[r2SCAN on HSE06 geometries] α-aluminum(III) oxide in R3̄c, No. 167, substitutional Os impurity at the Al site (Os_{Al}), charge 0, spin 1/2, about C3 symmetry, nucleus: Os with 6 O at 2.02 to 2.04 Å, part of the defect and with the most spin (remark: transition-metal guests' couplings missed their lab check; the orbital term is left out, and may be large; the isotropic part lacks core polarization; in a test radical the isotropic part was over 25% off the all-electron value): axial ¹⁸⁹Os hyperfine coupling b (A∥ = a + 2b) = 63.6 MHz
[PBEsol on HSE06 geometries] rutile (titanium(IV) oxide), substitutional Os impurity at the Ti site (Os_{Ti}), charge +1, spin 3/2, about D2h symmetry, nucleus: Os with 6 O at 1.94 to 1.96 Å, part of the defect and with the most spin (remark: transition-metal guests' couplings missed their lab check; the orbital term is left out, and may be large; the isotropic part lacks core polarization): axial ¹⁸⁹Os hyperfine coupling b (A∥ = a + 2b) = -2.94 MHz